Task: estimate the DFT-HSE06 result for the Pb_Nb defect (4-fold site) in Nb5Si3 (space group #69) (sublattice concentration 1/20) (remark: doubtful: it includes the strain energy of another functional's geometry).
Answer: substitution energy 5.5 eV

Q: What does DFT-r2SCAN give for VFe4AlSi2 (space group #166)?
A: The unit-cell parameter a is 3.922 Å, the unit-cell parameter c is 19.25 Å, the crystal density is 6.947 g/cm^3, the avg. NN distance rNN is 2.387 Å and the shortest nearest-neighbor distance is 2.379 Å.

Task: estimate the DFT-PBEsol result for a (11-20) slab of NaGeP (space group #186) (3.6 Å thin film).
Answer: EA 2.8 eV

Task: estimate the DFT-PBEsol result for a neutral Ga vacancy (site 3 of 3) in Ga3Al3P4As2 (space group Cm) (36-atom cell) (remark: doubtful: the moment doesn't fit the electron count, so bands are partly filled on this k-mesh).
Answer: calculated largest spacing between adjacent energy levels near the Fermi level 0.953 eV and calculated energy gap between occupied and unoccupied states 0.000 eV

Task: estimate the DFT-PBEsol result for the neutral V_Ni defect in CaPdNiAl5 (space group #44) (32-atom simulation cell, with respect to the elemental phases).
Answer: formation energy E_f 1.9 eV

Q: What does DFT-PBEsol give for Si substituting for Mo in BaMoO4 (space group C2/c) (1 in 4)?
A: The total spin moment ms of the cell is 2 μB and the largest single-site spin moment (m_max) is 0.407 μB.

Q: What does MACE-MPA-0 (machine-learned potential) give for the neutral Si_Ga defect in CdGa2SiO6 (space group #164) (40-atom simulation cell, with respect to the elemental phases)?
A: The formation energy E_f is -2.1 eV.

Task: estimate the vdW-DF2 result for Mg2ZnS2Te (space group #36).
Answer: cell volume per atom 27 Å^3/atom

Task: estimate the DFT-PBEsol result for the I_Te defect in KTlTe2 (space group #140) (sublattice concentration 1/16).
Answer: calculated energy gap between occupied and unoccupied states 0.000 eV

Q: What does DFT-HSE06 give for ordered Hg0.2Zn0.8S0.4Te0.6 (space group #8)?
A: The calculated band gap is 1.3 eV.

Q: What does r²SCAN+SOC give for the (100) surface of SrCuGaN (space group P4/nmm) (3.7 Å film)?
A: The calculated band gap is 0.0 eV.

Task: estimate the M08-HX result for Zn3Ga2Ge3N8 (space group #81).
Answer: calculated largest spacing between adjacent energy levels near the Fermi level 5.912 eV and calculated energy gap between occupied and unoccupied states 5.912 eV

Task: estimate the DFT-r2SCAN result for the P_As defect in Zr4SnC2As (space group #187) (sublattice concentration 1/4).
Answer: electronic DOS in a window of about ±0.4 eV centered on the Fermi energy 0.330 states/eV per atom

Q: What does PBEsol+DMFT give for the neutral V_Ru defect in MnRuIrGe (space group #216) (calculated in a cell of 32 atoms)?
A: The largest persistent d-electron local moment in the paramagnet is 3.671 μB and the maximum instantaneous local moment of a d shell is 3.812 μB.

Task: estimate the DFT (LDA) result for a (110) film of Sr4RhAg2 (thickness: approx. 13 Å, indexing: ordered cell, substitution: Na for outermost Sr).
Answer: calculated band gap 0.0 eV

Task: estimate the DFT-PBEsol result for a (001) slab of Ag4Cu (space group #63) (4.0 Å thin film).
Answer: vacuum work function 4.6 eV

Task: estimate the rev-vdW-DF2 result for ordered MoSe0.5Te1.5 (space group #12) (remark: doubtful).
Answer: CBM effective mass 0.54 mₑ

Q: What does DFT-PBEsol give for AgAuPdSn (space group P3m1)?
A: The bulk modulus B is 114 GPa.

Task: estimate the DFT-HSE06 result for Sb substituting for In in chalcopyrite CuInSe2 (space group I-42d) (1 in 8) (remark: doubtful: it includes the strain energy of another functional's geometry).
Answer: substitution energy 2.2 eV

Task: estimate the vdW-DF-C09 result for the Ag_Cu defect in SrCuIn3 (space group #107) (sublattice concentration 1/5).
Answer: electronic DOS in a window of about ±0.4 eV centered on the Fermi energy 0.389 states/eV per atom

Task: estimate the DFT-HSE06 result for LiAuP2 (space group #12).
Answer: unit-cell parameter a 9.250 Å, b 3.253 Å, unit-cell parameter c 5.752 Å and lattice angle β of the conventional cell 116.5 deg

Q: What does DFT-PBEsol give for a (010) slab of AuCuNi3Sn2 (space group #8) (3.9 Å thin film)?
A: The surface energy per unit area is 1.2 J/m2.

Task: estimate the DFT-HSE06 result for a (010) slab of Sr2Ga2Ge (space group #12) (6.3 Å thin film).
Answer: vacuum work function 3.0 eV

Task: estimate the DFT-HSE06 result for a (100) slab of K2CuVSe4 (space group #70) (4.2 Å thin film).
Answer: calculated band gap 1.4 eV

Task: estimate the DFT-PBEsol result for the neutral V_Ru defect in MoRu4Al3 (space group #123) (32-atom simulation cell, with respect to the elemental phases).
Answer: formation energy E_f 2.2 eV

Q: What does DFT-r2SCAN give for the neutral Mo_W defect in VWMoRu (space group #216) (calculated in a cell of 32 atoms)?
A: The avg. 1NN radial relaxation around the defect (+ outward, − inward) is 0.020 Å and the largest host-atom relaxation distance is 0.048 Å.

Task: estimate the DFT-PBEsol result for the (101) surface of Co4CuAl5 (space group P4/mmm) (11.1 Å film).
Answer: electronic DOS in a window of about ±0.2 eV centered on the Fermi energy 0.618 states/eV per atom, spin polarisation in the vicinity of the Fermi level -16.19 % and largest single-site spin moment (m_max) 1.325 μB

Task: estimate the DFT-r2SCAN result for the (100) surface of GeSiC (space group I-4m2) (10.0 Å film) (remark: doubtful).
Answer: vacuum work function 4.6 eV

Q: What does rev-vdW-DF2 give for the neutral V_Si defect (site 5 of 5) in GeSi11 (space group #157) (calculated in a cell of 36 atoms)?
A: The calculated energy gap between occupied and unoccupied states is 0.000 eV.

Q: What does DFT-r2SCAN give for Sr substituting for Ba (9-fold site) in Ba3Hf2O7 (space group I4/mmm) (1 in 6)?
A: The unit-cell parameter a is 4.152 Å, the unit-cell parameter c is 21.60 Å, the mean dopant-site bond length (CN = 9) is 2.829 Å and the change in cell volume per atom is -1.232 %.

Task: estimate the vdW-DF2 result for a (110) slab of ordered Mg0.8Zn0.2Cu (space group #123) (4.4 Å thin film).
Answer: vacuum work function 3.2 eV

Q: What does DFT (LDA) give for the (101) surface of NbSn2 (space group I4/mcm) (10.8 Å film)?
A: The vacuum work function is 4.4 eV.